Simulation summary

gallium nitride (GaN), Zn_Ga-Cd_Ga complex, charge -1, spin 1/2, about C1 symmetry, nucleus: Ga with 4 N at 1.92 to 1.95 Å, 1.92 Å from the atom with the most spin; PBEsol on HSE06 geometries (remark: the isotropic part lacks core polarization); isotropic ⁶⁹Ga hyperfine coupling a: -53.3 MHz; axial ⁶⁹Ga hyperfine coupling b (A∥ = a + 2b): -2.06 MHz
β-Ga2O3 (space group C2/m), Ca on Ga's site next to Ti on Ga's site, charge +1, spin 1/2, on the Ga site with 6 O at a mean 2.00 Å and the Ga site with 6 O at a mean 2.00 Å, about C1 symmetry, nucleus: Ga with 6 O at 1.93 to 2.07 Å, 2.07 Å from the atom with the most spin; r²SCAN on HSE06 geometries (remark: the isotropic part lacks core polarization; in a test radical the isotropic part was over 25% off the all-electron value); isotropic ⁶⁹Ga hyperfine coupling a: -43.9 MHz; axial ⁶⁹Ga hyperfine coupling b (A∥ = a + 2b): -0.60 MHz